Calculated properties

HfS2/phosphorene vdW heterojunction; r²SCAN+rVV10 with HSE06 band edges (remark: this method failed a lab check: barrier for holes); hole barrier from the lower sheet into the upper: 1.40 eV